| Formula | Symmetry | Case | Theory | Remark | Result |
|---|---|---|---|---|---|
| SiH2Br2(ads) → SiHBr2(ads) + H(ads) on C54-TiSi2(131) (Si/Ti termination, a < b < c) | - | - | optB88-vdW//rev-vdW-DF2 | the same calculation in rev-vdW-DF2 missed its lab check; an adsorbate has partly split; the barrier may be too low, as DFT didn't follow the whole path; it probably has a faster way to split | reaction barrier measured from the adsorbed reactant 0.41 eV |
| (OH + H)/Si0.5Ge0.5(100) (one Si–OH and one Ge–H per dimer, alternate sides of the row) | - | etch step (*Ge)2(*GeH)Si(OH) + HBr(g) → (*Ge)2(*GeH)SiBr + H2O(g) (HBr replacing OH), Si center, neighbors before reaction O (1.66 Å), Ge (2.39 Å), Ge (2.39 Å) and Ge (2.46 Å), scission of the 1.66 Å bond, 1.22 nm² cell | r2SCAN+rVV10 | its k-points omit Γ, so the gap may be too wide; one random arrangement of the alloy | slab valence band maximum (VBM) including surface states, relative to vacuum, before reaction -4.73 eV; position of the slab's lowest empty level prior to reaction, with the vacuum level set to zero -3.24 eV; position of the slab's highest occupied electronic level after the step and loss of any gaseous product (vacuum level set to zero) -4.91 eV |
| a parallel bilayer of WSe2 in AbA AbA stacking | - | at +1% biaxial strain, sites lettered from the bottom, anions in capitals | optB86b-vdW | not checked against measurements; sensitive to the choice of valence shells | energy relative to AbA BcB stacking 74.15 meV per unit cell; interlayer distance between facing atomic planes 3.801 Å |
| aqueous YF2(H2O)-OY(OH)2(H2O) + HF2⁻ reaction (Y–O cleavage, Y2O3 cluster model) | - | +3 explicit H₂O, c(etchant) = 1 mol/L, metal first coordinates the entering group, alternative to the most favorable path found | ωB97M-V/SMD//B3LYP-D4 | this method missed its lab check; the metal has fewer neighbors than in many solids, so may react far more easily than its film; the metal may hold too few waters; ωB97M-V's barriers on metals are below measured ones; forms with a further bridge, which can be much lower, were left out | Gibbs free energy barrier at 25 °C (largest rise from the reactants or any preceding minimum) 44.4 kJ mol⁻¹ |
| cubic AlP | - | Y on the Al site, neutral charge state | HSE06 | from a small supercell, whose images affect the defect strongly | diagonal element of the isotropic on-site force-constant matrix of Y 11.1 eV/Å² |
| O vacancy near the interface of La-doped HfO2/SiO2 on Si(001) | - | 1.8 Å into the amorphous HfO2 from interface 2, the first interface of SiO2 with HfO2, total charge +1, reaction: H in the O vacancy → the vacancy + H on a nearby anion | HISS | one path at one site in one model; not checked against measurements | E_a,fwd 3.33 eV |
| GaAs(110), with one OH on each top Ga and one H on each top As | - | etch step *Ga + *OH + HF(g) + H2O(g) → *Ga-F + H2O(g) + H2O(g) (HF turning OH into H2O, with H2O as the proton's relay), 1.35 nm^2 surface supercell | ωB97M-V//r2SCAN+rVV10 | not checked against measurements; a better way to the gas may need less; the surface is metastable, as it has a lower form | highest overall barrier between any state and a later state, with the desorption step counted 1.41 eV |
| a-InGaZnO (In:Ga:Zn = 1:2:1) | - | Ga atom (bonded to 4 O; 3.29 Å from the defect) at an O vacancy holding two H (charge 0; as two H on metals; the missing O was bonded to 1 In, 2 Ga and 1 Zn; nearest metals Ga at 1.8 Å, Ga at 2.1 Å, In at 2.1 Å, Zn at 2.6 Å and Zn at 3.6 Å) | r²SCAN | such values missed their lab check; a learned potential made the glass | C_Q (e²qQ/h) of ⁷¹Ga 18.1 MHz; EFG asymmetry parameter η 0.73 |
| H_i defect in amorphous In-Zn oxide, cation ratio In:Zn = 1:2 | - | 156-atom supercell, sample 6, E_F at the CBM, referenced to ½H2 | r²SCAN | a learned potential made the glass; not checked against measurements; the trap may ionise in a larger cell; includes a lasting rearrangement of the glass | formation energy at the energetically preferred site for a hydroxyl beside a pair of trapped electrons, net charge -1 0.78 eV |
| W (110), bare | - | inhibitor layer of ethanol (bound by EtOH → C2H5O* + ½ H2), grafting density 0.7 molecules/nm², 1.48 nm² simulation cell | r2SCAN+rVV10 | - | mean interatomic distance of the O-W bonds to the surface 2.19 Å; average Bader charge on each molecule's largest adsorbed fragment -0.65 e; supercell dipole moment change from the uninhibited surface, positive when the positive end points to the vacuum 0.44 e Å |
| bulk crystalline HfO2 | P21/c | etch reaction HfO2(s) + 4 CF3COOH(g) → Hf(CF3COO)4(g) + 2 H2O(g) | ωB97M-V//r2SCAN+rVV10 | only r2SCAN+rVV10 has a lab check's verdict | overall reaction energy per removed atom 0.76 eV |
| S(O)H⁺ → SO⁺ + H (gas phase) | - | - | ωB97M-V//ωB97X-D3(BJ) | not checked against measurements | energy of dissociation at 0 K 2.82 eV |
| C2H2 on the bare cobalt (0001) surface | - | intact molecule, surface coverage 1.19 nm^-2 | RPBE | - | length of the shortest adsorbate-to-surface C-Co bond 2.02 Å |
| W2B | I4/mcm, #140 | DFT-r2SCAN optimised crystal structure | LAK + Boltzmann transport with a constant mean free path | the same calculation in r2SCAN missed its lab check; the lattice has imaginary phonons at 295 K in one or more functionals | apparent carrier concentration from the magnitude of the mean Hall coefficient at 295 K 3.14 ×10²² cm⁻³; Hall mobility per nanometre of carrier mean free path (T = 295 K) 2.28 cm2/V·s |
| the aqueous conversion of [Ge(OH)2(H2O)] (trigonal pyramidal, singlet) to [Ge(OH)2(H2O)2] (seesaw, singlet) | - | balanced by liquid water | PBE0-D3(BJ)/SMD//B3LYP-D4 with no outer waters | not checked against measurements | ΔG⦵ at 25 °C 16.5 kJ mol⁻¹ |
| elementary step CCHCHCHC(C)CHC* → CCHC(C)CHCHCC* + H* on O-covered Ru(0001) with 3.9 preadsorbed O atoms per nm² | - | cell cross-section 1.02 nm^2 | rev-vdW-DF2 | this method missed its lab check on clean surfaces' barriers; the layer rearranges into a higher form than its reference, and a lower one may exist | reverse reaction barrier with respect to separately adsorbed products 0.69 eV |